Simulation summary

[HISS] monoclinic Bi2Sb4S3Te6 (No. 8), two-dimensional structure, thickness of 2 layers: computed bandgap = 0.9 eV
[r2SCAN] MnFe8 (I4/mmm), (100) surface, 8.4 Å film (remark: doubtful: it includes the strain energy of another functional's geometry): specific surface energy = 2.5 J/m2
[OFR2] orthorhombic Rb2CuAuO4 (No. 38) (remark: doubtful: it includes the strain energy of another functional's geometry): energy of mixing ΔE_mix (reference states: RbCuO2 and RbAuO2, both in space group Cmcm) = 11.18 meV/atom
[r2SCAN] rhombohedral Pb3CdS2Se2 (No. 160), arsenic atom occupying a sulfur lattice site (next to 3 Cd and 3 Pb), sublattice concentration 1/8: a = 4.214 Å, c-axis lattice parameter = 41.20 Å, doped-site bond distance d_avg, averaged over the 6 nearest neighbours = 2.908 Å, volume change per atom = 0.317 %
[HSE06] orthorhombic Cu3ZnAl2 (No. 74): electronic density of states near the Fermi level (within about 0.4 eV) = 0.141 states/eV per atom
[PBEsol] CaZnSbH (R3m): computed occupied-unoccupied gap = 0.149 eV, computed widest DOS gap near the Fermi level E_F = 0.226 eV
[HSE06] orthorhombic Mg3S2Se (No. 71): average volume per atom = 18 Å3/atom
[LDA] orthorhombic Ga5AlP4Sb2 (No. 25), neutral aluminum vacancy, pure-element reservoirs, 48-atom supercell (remark: doubtful: it includes the strain energy of another functional's geometry): E_form = 4.3 eV